Compound	Symmetry	Case	Method	Remark	Result
Zn2Zr3La2 (11-20)	R3m	film 12.7 angstroms in thickness	r²SCAN+SOC	-	calculated band gap 0.00 eV
RhTeBr	C2/m	2D sheet, N = 3 layers	HSE06+D3	-	ionization potential 5.89 eV
Cu2AgLa8	C2/m	-	N12	doubtful: it includes the strain energy of another functional's geometry	formation energy -0.06 eV per atom
SnNi6Se2 (100)	I4mm	film 7.3 angstroms in thickness	DFT-HSE06	-	density of states within about 0.2 eV of the Fermi level 0.386 states/eV per atom
Ga4Cu2YCa (010)	Amm2	film 10.6 angstroms in thickness	DFT-PBEsol	-	density of states within about 0.2 eV of the Fermi level 0.423 states/eV per atom
Ga8Ni3Ca3	P-1	-	HISS	-	density of states within about 0.4 eV of the Fermi level 0.234 states/eV per atom
SnSrS2 (100)	P21/m	film 8.4 angstroms in thickness	vdW-DF2	-	electron affinity 3.46 eV
Nb4Ba3O12	Im-3m	substitutional calcium impurity at the barium site, 1 out of 6	r²SCAN+SOC	doubtful	density of states within about 0.4 eV of the Fermi level 0.178 states/eV per atom
ordered BiSbS1.5Se1.5	-	substitutional tin impurity at the antimony site (6-fold site) in a sheet, 1 out of 12	DFT-r2SCAN	doubtful	ionization potential 4.97 eV
AlCuPd2 (100)	I4/mmm	film 6.0 angstroms in thickness	MS0	doubtful: it includes the strain energy of another functional's geometry	surface energy 1.76 J/m²
Ti2VSi2Ge	Cmmm	(010) surface, 4.3 Å film	DFT-PBEsol	-	work function 3.84 eV
GaZn2Ir3	Cmmm	-	SevenNet-0 (machine-learned potential)	without LO-TO splitting	highest zone-center phonon frequency 241 cm⁻¹
PdPt3 (0001)	P63/mmc	film 9.3 angstroms in thickness	TASK	-	work function 5.34 eV
Mg2Sc2Ag3	R-3m	(0001) surface, 7.1 Å film	r²SCAN+SOC	-	surface energy 0.78 J/m²
BaNi2Al9	P6/mmm	Cu substituting for Ni, 1 in 4	DFT-r2SCAN	-	substitution energy 1.63 eV
InHgCuTe3 (010)	Cm	film 4.4 angstroms in thickness	DFT-PBEsol	-	electron affinity 3.70 eV
AuK4Br2Cl	P2/m	-	PET-OMAD-S (machine-learned potential)	-	elastic Debye temperature 152.7 K
MnTlAsI6 (11-20)	P312	film 11.0 angstroms in thickness	DFT-HSE06	-	net magnetic moment 0.56 μB per atom
body-centered cubic V	-	cobalt on a lattice site, 6.25% Co substitution	DFT-r2SCAN	-	lattice constant a 2.959 Å; mean distance from the doped site to its 8 nearest neighbours 2.544 Å; change in volume per atom -2.236 %
WTa2Zr2C5	C2/m	substitutional boron impurity at the carbon site (next to 3 Ta and 3 Zr), 1 out of 15	DFT-HSE06	-	density of states within about 0.4 eV of the Fermi level 0.210 states/eV per atom
AgCuO2	I4122	-	SevenNet-0 (machine-learned potential)	-	formation energy -0.35 eV per atom
Hg3BeS4 (100)	I-42m	film 14.0 angstroms in thickness	DFT-r2SCAN	-	electron affinity 5.69 eV
CaTi2Ir2	I4/mmm	neutral Ca vacancy, 25-atom cell, from the pure elements	DFT-PBEsol	-	formation energy 3.59 eV
MgSc3Au2	P4/mmm	(101) surface, 13.0 Å film	PET-OMat-S (machine-learned potential)	-	surface energy 1.22 J/m²
Sn2Ni3CuSb (010)	Cm	film 4.0 angstroms in thickness	DFT-PBEsol	-	density of states within about 0.2 eV of the Fermi level 0.927 states/eV per atom
LaPd8Cu4	C2/m	neutral Pd-on-Cu antisite, 26-atom cell	DFT-PBEsol	-	density of states within about 0.4 eV of the Fermi level 0.877 states/eV per atom
Al6Rh5Ru (001)	Immm	film 12.6 angstroms in thickness	DFT-r2SCAN	-	density of states within about 0.2 eV of the Fermi level 0.332 states/eV per atom
Zr5AlSn2	C2/c	neutral Zr-on-Al antisite, 32-atom cell, from the pure elements	DFT-r2SCAN	-	formation energy 2.66 eV
Nb2MoWO10	P-4m2	-	DFT-HSE06	doubtful: it includes the strain energy of another functional's geometry	formation energy -2.30 eV per atom
chalcopyrite CuBSe2	I-42d	substitutional chlorine impurity at the selenium site, 1 out of 16	DFT-PBEsol	doubtful	net spin moment of the cell 0.177 μB; largest spin moment on one atom 0.026 μB
RhFe5 (100)	C2/m	film 8.6 angstroms in thickness	DFT-PBEsol	-	density of states within about 0.2 eV of the Fermi level 1.165 states/eV per atom; spin polarisation near the Fermi level -30.53 %; largest spin moment on one atom 2.955 μB
InSc2N3 (001)	Pmmn	film 9.6 angstroms in thickness	HSE12	-	ionization potential 4.96 eV